An O atom (neighbours In at 2.11 Å (which has 6 O), In at 2.12 Å (5 O), In at 2.25 Å (5 O), In at 2.26 Å (6 O)) in amorphous In-Ga mixed oxide with a molar In-to-Ga ratio of 3:1 (no defects, quench #1, broadening = 1 eV, energy calibrated to expt. ZnO peak) was studied in LAK with a full core hole on r2SCAN geometries (remark: such values missed their lab check; a learned potential made the glass), where its E_onset (O K-edge, σ = 0.25 Mb) equals 531.38 eV, its O K-edge XAS centroid (528–548 eV) equals 538.39 eV, its 1st peak energy in O K-XANES (of 4 peaks) equals 533.1 eV, its position of the 2nd of 4 oxygen K-edge absorption peaks equals 538.4 eV, its O K-edge photoabsorption peak location (no. 3 of 4) equals 541.3 eV and its O K-edge XANES peak energy (peak 4 of 4) equals 547.0 eV. An O atom (neighbours Ga at 1.83 Å (which has 4 O), Zn at 2.05 Å (4 O), Zn at 2.20 Å (4 O), In at 2.24 Å (5 O); 3.28 Å from the defect) at an O vacancy (charge +2; the missing O was bonded to 1 Ga and 3 Zn; nearest metals Zn at 2.1 Å, Zn at 2.4 Å, Ga at 2.5 Å, Ga at 2.9 Å and Zn at 3.2 Å) in amorphous In-Ga-Zn oxide (In:Ga:Zn = 1:3:6) (1 eV broadening, energy scale calibrated to ZnO's measured peak) was studied in r2SCAN with a full core hole (remark: such values missed their lab check; a learned potential made the glass; the structure isn't a minimum in HSE06; includes a lasting rearrangement of the glass), where its E_onset (O K-edge, σ = 0.25 Mb) equals 532.09 eV, its O K-edge XAS centroid (528–548 eV) equals 538.31 eV, its 1st peak energy in O K-XANES (of 2 peaks) equals 533.6 eV and its position of the 2nd of 2 oxygen K-edge absorption peaks equals 536.5 eV.